DFT (PBE) predicts that bismuth replacing magnesium (BiMg) in MgInAlO₄ (No. 160) (1 in every 4 substituted) has a calculated widest gap in the density of states around E_F of 1.986 eV and a calculated occupied-unoccupied gap of 0.000 eV.

DFT (PBEsol) gives the (112̄0) surface of ilmenite CdSnO₃ (No. 148) (d_slab = 8.2 Å) a surface formation energy of 1.15 J/m².

PW91 predicts that a neutral missing tellurium atom (VTe) (site 5 of 5) in In₇Te₁₀ (No. 155) (34-atom supercell, In-rich conditions) (remark: doubtful: it includes the strain energy of another functional's geometry) has a formation energy E_f of 0.87 eV.

DFT (PBEsol) gives YInGa₄Al₂N₈ (No. 6) a calculated density of 5.447 g/cm^3, an average distance from each atom to its closest neighbor of 1.944 Å, a cell parameter a of 5.700 Å, a unit-cell edge length b of 3.267 Å, a c of 10.62 Å and a lattice parameter β (conventional cell) of 90.24 deg.

DFT (PBE) gives the (110) surface of LiPN₂ (No. 122) (d_slab = 8.1 Å) an ionization energy of 6.07 eV.

RPBE predicts that the (100) surface of ScYO₃ (No. 12) (d_slab = 11.6 Å) has a calculated lowest direct band-gap energy E_dir of 3.812 eV.

DFT (PBEsol) predicts that the (112̄0) surface of ScGaN₂ (No. 166) (d_slab = 6.2 Å) has an electron affinity (EA) of 3.01 eV.

In the lab, bulk ScN (Fm-3m) shows a band gap of 0.9 eV. DFT (PBE) predicts that the (001) surface of rock-salt ScN (d_slab = 20.1 Å) has a calculated energy band gap of 0.00 eV.

DFT (PBEsol) predicts that the (112̄0) surface of AlB2-type ZrB₂ (No. 191) (d_slab = 6.3 Å) has a surface formation energy of 3.77 J/m².

In the lab, Ta2O5 (phase not stated) shows a formation enthalpy of -486 kcal/mol, or -3.011 eV/atom (298 K). AM05 predicts that Ta₂O₅ (No. 59) (remark: doubtful: it includes the strain energy of another functional's geometry) has a formation energy per atom of -2.85 eV atom⁻¹.

DFT (PBE) predicts that RuIr₂NiSi₈ (No. 10) has a DOS within ~0.4 eV of E_F of 0.362 states/eV per atom.

DFT (PBE) gives Ag3HgLi12 (Pm-3m) a DOS within ~0.4 eV of E_F of 0.383 states/eV per atom.